DFT results

Compound, Case, Functional, Remark, Result
adsorbed CH3O on Rh(111) with preadsorbed CO at 9.9 per nm², 1.01 nm² cell, optB88-vdW//rev-vdW-DF2, the same calculation in rev-vdW-DF2 missed its lab check on clean surfaces, "energy of formation from CH4(g), H2O(g) and H2(g) 1.07 eV; shift in adsorption energy vs. the clean surface (positive if weaker) 0.31 eV"
Rh(C2H5) adsorbed on Al/Rh-terminated RhAl(110), -, rev-vdW-DF2, this method missed its lab check, "reaction energy of formation from solid rhodium, gaseous CH4 and gaseous H2 1.86 eV"